DFT results

InNi7P2 (space group #139) | DFT-r2SCAN | nearest-neighbour bond length d(Ni–P): 2.20 angstrom | nearest-neighbour bond length d(Ni–In): 2.59 angstrom
Br5Hg2K2 (space group #12) | r2SCAN+rVV10 | nearest-neighbour bond length d(Hg–Br): 2.72 angstrom | nearest-neighbour bond length d(K–Br): 3.21 angstrom
InPd2Ti2 (space group #127) | DFT-r2SCAN | nearest-neighbour bond length d(Ti–Pd): 2.63 angstrom | nearest-neighbour bond length d(Pd–In): 2.88 angstrom
ZrCrB4 (space group Pbam) | DFT-r2SCAN | smallest boron–boron separation d_min: 1.71 angstrom | nearest-neighbour bond length d(Cr–B): 2.21 angstrom | nearest-neighbour bond length d(Zr–B): 2.52 angstrom
Cr2O12Se4Sr (space group #10) | r2SCAN+U | nearest-neighbour bond length d(Se–O): 1.68 angstrom | nearest-neighbour bond length d(Cr–O): 1.97 angstrom | nearest-neighbour bond length d(Sr–O): 2.62 angstrom
FePt2Zr6 (space group #38) | DFT-r2SCAN | nearest-neighbour bond length d(Zr–Fe): 2.50 angstrom | nearest-neighbour bond length d(Zr–Pt): 2.80 angstrom
Ga2Pd3Sc (space group #164) | DFT-r2SCAN | nearest-neighbour bond length d(Pd–Ga): 2.49 angstrom | nearest-neighbour bond length d(Sc–Pd): 2.73 angstrom
CuFeLa2N (space group #123) | DFT-r2SCAN | nearest-neighbour bond length d(Fe–N): 1.83 angstrom | nearest-neighbour bond length d(La–N): 2.63 angstrom | nearest-neighbour bond length d(La–Cu): 3.20 angstrom
As2GaLiRb2 (space group #72) | r2SCAN+rVV10 | nearest-neighbour bond length d(Ga–As): 2.54 angstrom | nearest-neighbour bond length d(Li–As): 2.74 angstrom | nearest-neighbour bond length d(Rb–As): 3.41 angstrom
FeGe2O4 (space group #74) | r2SCAN+U | nearest-neighbour bond length d(Ge–O): 1.85 angstrom | nearest-neighbour bond length d(Fe–O): 2.03 angstrom
KAuS (space group Cmcm) | r2SCAN+rVV10 | nearest-neighbour bond length d(Au–S): 2.32 angstrom | nearest-neighbour bond length d(K–S): 3.19 angstrom
cupric tungstate (space group #2) | DFT-r2SCAN | nearest-neighbour bond length d(W–O): 1.75 angstrom | nearest-neighbour bond length d(Cu–O): 1.88 angstrom
Ba4Ge5Si2 (space group #10) | DFT-r2SCAN | smallest silicon–silicon separation d_min: 2.36 angstrom | nearest-neighbour bond length d(Ge–Si): 2.46 angstrom | smallest germanium–germanium separation d_min: 2.57 angstrom | nearest-neighbour bond length d(Ba–Ge): 3.38 angstrom
Al3Au9Sr2 (space group #15) | DFT-r2SCAN | nearest-neighbour bond length d(Au–Al): 2.65 angstrom | nearest-neighbour bond length d(Sr–Au): 3.12 angstrom
Ba6Bi2Ir (space group #14) | r2SCAN+rVV10 | nearest-neighbour bond length d(Ba–Ir): 2.97 angstrom | nearest-neighbour bond length d(Ba–Bi): 3.54 angstrom
Pt3Y2Zn (space group #194) | DFT-r2SCAN | nearest-neighbour bond length d(Pt–Zn): 2.63 angstrom | nearest-neighbour bond length d(Y–Pt): 3.02 angstrom
C17H10F5FeNO (space group #4) | r2SCAN+rVV10 | nearest-neighbour bond length d(H–O): 0.99 angstrom | nearest-neighbour bond length d(H–C): 1.08 angstrom | nearest-neighbour bond length d(N–C): 1.30 angstrom | nearest-neighbour bond length d(C–F): 1.33 angstrom | nearest-neighbour bond length d(C–O): 1.35 angstrom | smallest carbon–carbon separation d_min: 1.38 angstrom
NbTa4W3 (space group #47) | DFT-r2SCAN | nearest-neighbour bond length d(Ta–W): 2.77 angstrom | nearest-neighbour bond length d(Ta–Nb): 2.81 angstrom
PtRhV2 (space group #123) | DFT-r2SCAN | nearest-neighbour bond length d(V–Pt): 2.68 angstrom | nearest-neighbour bond length d(V–Rh): 2.68 angstrom
Sr2In3Ga4Al (space group P-4m2) | DFT-r2SCAN | nearest-neighbour bond length d(In–Ga): 2.66 angstrom | nearest-neighbour bond length d(Ga–Al): 2.74 angstrom | nearest-neighbour bond length d(Sr–In): 3.52 angstrom
Al7La3Ni4 (space group #12) | DFT-r2SCAN | nearest-neighbour bond length d(Ni–Al): 2.42 angstrom | nearest-neighbour bond length d(La–Ni): 2.94 angstrom
CsH6NaPt (space group #149) | DFT-r2SCAN | nearest-neighbour bond length d(Pt–H): 1.63 angstrom | nearest-neighbour bond length d(Na–H): 2.31 angstrom | nearest-neighbour bond length d(Cs–H): 2.92 angstrom
copper trifluoride (space group #204) | DFT-r2SCAN | nearest-neighbour bond length d(Cu–F): 1.87 angstrom
Ba2AlGeP (space group P21/m) | r2SCAN+rVV10 | nearest-neighbour bond length d(Al–P): 2.29 angstrom | nearest-neighbour bond length d(Al–Ge): 2.55 angstrom | nearest-neighbour bond length d(Ba–P): 3.09 angstrom